Computed values

V₂S₂SeTe, two-dimensional crystal by DFT-LDA → density of states within about 0.2 eV of the Fermi level 0.693 states/eV per atom, spin polarisation near the Fermi level -31.89 %, largest spin moment on one atom 0.638 μB
LaKTe₂ [R3̄m, #166], uniaxial strain ∥ [11̄00]: +3% by DFT (PBE) → energy relative to the unstrained cell 4.070 meV/atom, uniaxial stress, positive in tension 1.122 GPa
TaHfSi₃Ge [Cm, #8] by optB88-vdW → calculated band gap 0.0 eV
WGe₂ [I4/mmm, #139], uniaxial strain ∥ [001]: +0.75% by DFT (PBEsol) → lattice constant a 3.301 Å, lattice constant c 8.256 Å, density 12.15 g/cm³, mean distance to the nearest neighbour 2.687 Å, shortest distance from W to its first shell of neighbours 2.693 Å, longest distance from W to its first shell of neighbours 2.786 Å; vs experimental value: WGe2 (β, MoSi2 type, I4/mmm): a = 3.32, c = 8.192 Å (synthesised at high pressure); unstrained WGe2 (MoSi2 type, I4/mmm): density = 12.1 g/cm³ (X-ray density, Ge-rich limit of homogeneity range, X-ray powder diffraction)